Computed values

Task: estimate the PBEsol ΔSCF on r2SCAN+rVV10 geometries result for a C atom (bonded to 2 H, C and S) of intact adsorbed EtSH on dehydrated amorphous SiO2 with strained, exposed Si sites and 1.4 free OH/nm² (coverage 0.69 per nm²) (remark: its lab check passed, but had no case like this; one small patch, and a learned potential made the glass; the surface is metastable, as it has a lower form; at best metastable, as a reacted form is lower).
Answer: carbon 1s ionisation energy referred to the adsorbate-free surface's vacuum level after calibration against a single measured line 292.28 eV

Q: What does PBEsol ΔSCF on r2SCAN+rVV10 geometries give for a C atom (in CH2O; bonded to 2 H and O, and to 2 Mo of the surface) of the adsorbed product of the step OMe* → H2C=O* + H* (earlier: OMe is adsorbed alone) on bare Mo(110) slab (coverage 0.89 per nm²) (remark: the product may have lower forms)?
A: The Fermi-referenced C 1s XPS binding energy calibrated to a single measured peak is 285.40 eV.

Task: estimate the r2SCAN ΔSCF on r2SCAN+rVV10 geometries result for a C atom (bonded to 2 C and N) of intact adsorbed aniline on clean Si(100)-p(2×2) with buckled dimers (coverage 0.85 per nm²) (remark: less sure, as electrons probably drifted into a level that the hole pulls down).
Answer: carbon 1s ionisation energy referred to the adsorbate-free surface's vacuum level after calibration against a single measured line 290.85 eV

Q: What does r2SCAN ΔSCF on r2SCAN+rVV10 geometries give for a C atom (bonded to H, C and N; one of 2 alike) of gaseous 1,3-dimethylimidazol-2-ylidene (IMe) (isolated molecule)?
A: The C 1s photoelectron peak position on a vacuum-referenced binding-energy scale calibrated with one experimental line is 290.88 eV, the C 1s XPS peak shift in binding energy, referenced to C with 4 bonded H neighbours in CH4 vapour is 0.04 eV, the initial-state contribution to the C 1s core-level shift relative to C bonded to 4 H in gas-phase CH4 is 1.32 eV and the final-state effect on the C 1s core-electron binding energy shift from C bonded to 4 H in gaseous CH4 is -1.28 eV.

Task: estimate the PBEsol ΔSCF on r2SCAN+rVV10 geometries result for a C atom (bonded to 3 H and N; one of 2 alike) of intact adsorbed SiMe3(NMe2) on clean α-Al2O3(0001) (coverage 0.73 per nm²) (remark: its lab check passed, but had no case like this).
Answer: carbon 1s ionisation energy referred to the adsorbate-free surface's vacuum level after calibration against a single measured line 291.00 eV

Task: estimate the r2SCAN ΔSCF on r2SCAN+rVV10 geometries result for a C atom (bonded to H and 2 C, and to Ir of the surface; one of 4 alike) of intact adsorbed aniline on Ir(111)-(2×2) with 0.25 ML of O in fcc sites (coverage 0.98 per nm²) (remark: its lab check passed, but had no case like this; a bond of the surface opens).
Answer: Fermi-referenced C 1s XPS binding energy calibrated to a single measured peak 284.31 eV

Task: estimate the r2SCAN ΔSCF on r2SCAN+rVV10 geometries result for a C atom (bonded to F and 2 C; one of 2 alike) of intact adsorbed hexafluorobutadiene on bare TiN(100) (coverage 0.86 per nm²) (remark: its lab check passed, but had no case like this; partly dissociated, with a bond stretched by over 18%; at best metastable, as a reacted form is lower).
Answer: Fermi-referenced C 1s XPS binding energy calibrated to a single measured peak 286.52 eV

Task: estimate the r2SCAN ΔSCF on r2SCAN+rVV10 geometries result for a C atom (in C9H24HfN3; bonded to 3 H and N; C-N 1.45 Å) of the adsorbed product of the step N-H* + Hf(NEtMe)4 → N-Hf(NEtMe)3* + HNEtMe on β-Si3N4(0001) with 6.0 NH2 and 6.0 NH per nm² (coverage 0.67 per nm²) (remark: its lab check passed, but had no case like this; the product may have lower forms).
Answer: carbon 1s ionisation energy referred to the adsorbate-free surface's vacuum level after calibration against a single measured line 289.49 eV